Simulation summary

attack of water on Si(OH)3-OTi(OH)3 (a cluster representing titanium silicate) that breaks the Si–O bond in aqueous solution, 3 further explicit waters, in pure water, associative path
functional: r²SCAN-D4/SMD//B3LYP-D4
remark: this method missed its lab check; the metal has fewer neighbors than in many solids, so may react far more easily than its film; the metal may hold too few waters; forms with a further bridge, which can be much lower, were left out
Gibbs energy barrier at 25 °C (largest rise from the reactants or any minimum reached first): 68.1 kJ/mol
log10 of the Eyring rate per bond in s⁻¹ (25 °C, in pure water): 0.9

baddeleyite-type HfO2, pair made of the hydrogen interstitial and the hydrogen interstitial, charge +1, spin 1/2, about C1 symmetry, nucleus: Hf with 7 O at 2.05 to 2.26 Å, 5.64 Å from the atom with the most spin
functional: HSE06
remark: hardly checked against measurements for such a metal; this charge is never the stable one; the orbital term is left out, and may be large; the isotropic part lacks core polarization
principal ¹⁷⁷Hf hyperfine value (smallest in size): 14.7 MHz
principal ¹⁷⁷Hf hyperfine value (middle in size): 15.7 MHz
principal ¹⁷⁷Hf hyperfine value (largest in size): 16.1 MHz